Simulation summary

Bi2 N1 Ti2 [R-3m], (0001) surface plane by r2SCAN+rVV10 → surface formation energy 0.20 J/m²